DFT results

r2SCAN meta-GGA gives La2Mo2NbO12Tl (P-1) a V/N of 15.2 Å3/atom.
r2SCAN meta-GGA predicts that the C3Cr2U2(001) surface (C2/m) has a γ_surf of 2.00 J/m^2.
r2SCAN meta-GGA predicts that Ir2LuSc (Fm-3m) has a modulus of elasticity in shear of 54 GPa and a Young's modulus of 147 GPa.
AMSET (r²SCAN's bands fitted to HSE06's, with spin-orbit coupling) predicts that cesium antimony bromide (P-3m1) (temperature: 300, bands: hse06, carriers: holes, doping: 19) has a p-type Seebeck coefficient S (10¹⁹ cm⁻³, 300 K, AMSET) of 343 uV/K.
HSE06 hybrid DFT predicts that MgS4Ta2 (Pnnm) has a calculated bandgap of 0.88 eV.
r2SCAN meta-GGA predicts that C8Nb (P6/mmm) has a bulk modulus B_0 of 218 GPa.
time-dependent r²SCAN predicts that ordered W0.75Mo0.25Os (Pmm2) has an energy loss at the strongest EEL peak by time-dependent density functional theory of 27.7 eV.
DFT (PBEsol) predicts that C4Pa3Th (Cmmm) has a V/N of 16.5 Å3/atom.
HSE06 hybrid DFT predicts that silica (Ibam) has a calculated bandgap of 7.62 eV. When SiO2 (hexagonal, P3121) is measured, the band gap is 8.9 eV (direct).
r2SCAN meta-GGA gives the Au5Na3S4(100) surface (Ccc2) an ionisation energy of 4.49 eV.
r2SCAN meta-GGA predicts that BeGeZr (P63/mmc) (spin-orbit: if heavy) has a r2SCAN square-wire resistivity ρ (w = 8 nm, T = 300 K, any SOC correction included) of 67.9 μΩ·cm.
r2SCAN meta-GGA predicts that GdNO6W2 (Pa-3) has a min. optical phonon freq. of 25 cm⁻¹.
DD-RSH-CAM with spin-orbit coupling predicts that Al4CN4Zr (R3m) has a calculated E_g^dir − E_g (DD-RSH-CAM) of 1.35 eV.
r2SCAN meta-GGA predicts that PtSiTi (F-43m) has a density of 8.92 g/cm³, an energy above the lowest-energy combination of other phases of 9 meV/atom and an energy of cohesion of 6.06 eV atom⁻¹.
r2SCAN meta-GGA gives SnTa2MoSe3S3 (P63) a static dielectric constant κ of 21.8.
DFT (PBEsol) predicts that CGeMoTi2 (Cmcm) has a density of 6.90 g/cm³, an energy above the lowest-energy combination of other phases of 42 meV/atom and an electronic DOS g(E_F) of 0.47 per eV per atom.
r2SCAN meta-GGA predicts that Au8Ga14K (P-3m1) has a modulus of elasticity in shear of 12 GPa and a Young's modulus of 35 GPa.
r2SCAN meta-GGA gives Li4N2Ni (Pmm2) a calculated bandgap of 0.00 eV.
r2SCAN meta-GGA predicts that Be2GaO6V (P-1) has a V/N of 8.8 Å3/atom.
r2SCAN meta-GGA predicts that BaGa2La2O8Pb (P21) has a density of 6.85 g/cm³ and an energy above the lowest-energy combination of other phases of 19 meV/atom.
HSE06 with spin-orbit coupling where it matters, at 300 K predicts that InSiPS (P63mc) has an electron density-of-states effective mass (HSE06) of 2.31 m₀.
HSE06+D3 gives OSSb2Se (P-1) a magnetic moment per atom of 0.00 Bohr magnetons per atom.
HSE06 hybrid DFT gives Be2N4VY (I-42m) a calculated lowest direct bandgap of 3.57 eV and a calculated band gap with SOC of 3.35 eV.
r²SCAN+rVV10 predicts that ReS4V (Pmma) (temperature: 300) has a max. principal κ_L (300 K, BTE, r2SCAN) of 80.70 W/(m K), a lattice contribution to the thermal conductivity at 300 K (directional average, single isotope per element, r2SCAN + BTE) of 47.12 W/(m K), a four-phonon scattering fraction for heat-carrying modes at 300 K from the Boltzmann transport equation with r2SCAN of 2.3 %, a phonon mean free path at which the normalized cumulative κ_L reaches 0.5 (BTE with r2SCAN, T = 300 K) of 162.4 nm, a r2SCAN phonon thermal conductivity in the a direction at 300 K from Boltzmann transport theory of 3.07 W/(m K) and a lattice contribution to the thermal conductivity along b at 300 K (Boltzmann transport, r2SCAN meta-GGA) of 80.70 W/(m K).